Computed values

CuScS2 [P3m1, no. 156] | GGA-PBEsol | lowest optical phonon at the zone centre (negative if imaginary): 107.4 cm⁻¹
Al6ScInN8 [P3m1, no. 156] | GGA-PBEsol | lowest optical phonon at the zone centre (negative if imaginary): 54.50 cm⁻¹ | mean electronic relative permittivity: 5.300 | mean lattice thermal conductivity at 300 K: 63.98 W/(m K) | lattice thermal conductivity across the c axis at 300 K: 89.10 W/(m K) | mean lattice thermal conductivity at 300 K with a single isotope of each element: 64.10 W/(m K) | long-wavelength refractive index (mean over directions): 2.302
ZnAgZr2 [P4/mmm, no. 123] | HSE12s | lowest optical phonon at the zone centre (negative if imaginary): 100.9 cm⁻¹
Sn3Ge2Si3 [P3m1, no. 156] | GGA-PBEsol | lowest optical phonon at the zone centre (negative if imaginary): 32.50 cm⁻¹
Mg4CuGa [I422] | HSE06 hybrid DFT | lowest optical phonon at the zone centre (negative if imaginary): 114.3 cm⁻¹
Zn3Ag2 [R-3m, no. 166] | GGA-PBEsol | lowest optical phonon at the zone centre (negative if imaginary): 92.24 cm⁻¹
KRb3Sr4Bi4 [I4mm] | GGA-PBEsol | lowest optical phonon at the zone centre (negative if imaginary): 24.78 cm⁻¹
Cs2K2ZnBi2 [R-3m] | GGA-PBEsol | lowest optical phonon at the zone centre (negative if imaginary): 19.35 cm⁻¹
Ga4P3Sb [Amm2, no. 38], cell parameters taken from In4P3Sb | PET-OMat-S+D3(BJ) (machine-learned potential) | lowest optical phonon at the zone centre (negative if imaginary): 60.69 cm⁻¹
pyroxene-type GaBiO3, -2.4% strain applied along the [001] axis | r2SCAN meta-GGA | lowest optical phonon at the zone centre (negative if imaginary): 31.57 cm⁻¹ | mean electronic relative permittivity: 4.819 | long-wavelength refractive index (mean over directions): 2.195
Cu2PbSrP2 [P-3m1, no. 164] | PET-OMat-S (machine-learned potential) | lowest optical phonon at the zone centre (negative if imaginary): 54.48 cm⁻¹
Zn2Cd2Be3Se7 [R3m, no. 160] | GGA-PBEsol | lowest optical phonon at the zone centre (negative if imaginary): 26.35 cm⁻¹